Calculated properties

We ran PBE on NaCrTe₂ (P3̄m1) and found that its density ρ is 5.15 g/cc, its decomposition energy ΔEd (compound minus competing phases) is -23 meV per atom and its atomisation energy per atom is 3.02 eV/atom.
We ran PBE on Na₃BS₃ (P1̄) and found that its density ρ is 1.97 g/cc, its decomposition energy ΔEd (compound minus competing phases) is 6 meV per atom and its atomisation energy per atom is 3.62 eV/atom.
We ran r²SCAN+rVV10 on CuCoSc₂O₆ (R3) and found that its magnetization M is 0.20 μB per atom.
When Hf5TaFeIn (P4mm) is calculated with r2SCAN, the density ρ is 12.83 g/cc, the decomposition energy ΔEd (compound minus competing phases) is 71 meV per atom, the atomisation energy per atom is 5.92 eV/atom and the DOS(EF) is 0.86 per eV per atom.